DFT results

crystal; symmetry; case; theory; remark; formation energy [eV]
ordered Ge0.5SiSn0.5C; No. 156; neutral interstitial oxygen atom (O_i), 24-atom supercell, elemental reference states; PBE; -; -2.21
YSc2InN4; No. 12; neutral missing indium atom (v_In), 32-atom supercell, elemental reference states; optB88-vdW; doubtful: it includes the strain energy of another functional's geometry; 4.13
zinc telluride (ZnTe); No. 216; neutral tellurium antisite on the zinc site (Te_Zn), 32-atom supercell, Te-rich conditions; MACE-MPA-0 (machine-learned potential); -; 1.54
VMoN2; No. 164; neutral molybdenum antisite on the vanadium site (Mo_V), 36-atom supercell, elemental reference states; PET-OMAD-S (machine-learned potential); -; 1.49
GeSSe; No. 156; neutral sulfur antisite on the selenium site (S_Se) (site 1 of 2), 24-atom supercell, elemental reference states; LAK; doubtful: it includes the strain energy of another functional's geometry; -0.48
Pb2Bi2Te5; No. 164; neutral tellurium antisite on the bismuth site (Te_Bi), 36-atom supercell, elemental reference states; rVV10; -; 1.03
Cd3SSeTe; No. 156; neutral missing tellurium atom (v_Te), 24-atom supercell, elemental reference states; PBE; doubtful: it includes the strain energy of another functional's geometry; 1.42
HfSnSe4; P-3m1; neutral F interstitial, 24-atom cell, from the pure elements; LDA; doubtful: it includes the strain energy of another functional's geometry; -2.27
ordered GaSe0.625S0.375; -; neutral missing sulfur atom (v_S) (site 1 of 3) in a sheet, 32-atom supercell, elemental reference states; PBEsol; -; 2.87
ordered Hf0.5Ti0.5W2; No. 216; neutral tungsten antisite on the hafnium site (W_Hf), 24-atom supercell, elemental reference states; r2SCAN; doubtful: it includes the strain energy of another functional's geometry; 1.95
barium metaantimonate (BaSb2O6); No. 162; neutral missing oxygen atom (v_O), 27-atom supercell, elemental reference states; PBEsol+D3; doubtful: it includes the strain energy of another functional's geometry; 3.84
Na6LiAgS4; P-1; neutral Na vacancy (4-fold site), 24-atom cell, from the pure elements; PBEsol; -; 3.17
ThRhSi3; No. 107; neutral missing silicon atom (v_Si) (5-fold site), 25-atom supercell, elemental reference states; MACE-MPA-0 (machine-learned potential); -; 1.61
Ba2Zr2N3F3; P-4m2; neutral N vacancy (6-fold site), 30-atom cell, from the pure elements; PBE; -; 4.30
HfNbCN; No. 187; neutral nitrogen interstitial (N_i), 32-atom supercell, elemental reference states; PBEsol; -; 2.82
cubic BAs; F-43m; neutral As vacancy, 54-atom cell, B-rich; SevenNet-0+D3(BJ) (machine-learned potential); -; 4.44
TaPbS2; P63/mmc; neutral Ta interstitial, 32-atom cell, from the pure elements; PET-OMat-S (machine-learned potential); -; 2.28
HfSn3O8; No. 47; neutral missing tin atom (v_Sn) (site 3 of 3), 24-atom supercell, elemental reference states; PBEsol; -; 12.63
YAgMg; No. 157; neutral missing magnesium atom (v_Mg) (9-fold site), 27-atom supercell, elemental reference states; PBEsol; -; 0.71
Pt; Fm-3m; neutral N interstitial, 27-atom cell, from the pure elements; r2SCAN; doubtful: it includes the strain energy of another functional's geometry; 2.77
ordered Cd0.5Zn0.5In2O4; No. 216; neutral interstitial lithium atom (Li_i), 28-atom supercell, elemental reference states; PBEsol; doubtful; -0.48
ordered Ge0.5Si2.5N4; No. 6; neutral missing nitrogen atom (v_N) (site 8 of 8), 28-atom supercell, elemental reference states; r2SCAN; doubtful: it includes the strain energy of another functional's geometry; 6.21
PbSiGe2; P1; neutral H interstitial, 32-atom cell, from the pure elements; r2SCAN; -; 1.19
ordered Sn0.5Ge0.5S0.5Se0.5; No. 160; neutral missing tin atom (v_Sn), 28-atom supercell, elemental reference states; PET-MAD-S 1.6 (machine-learned potential); -; 0.55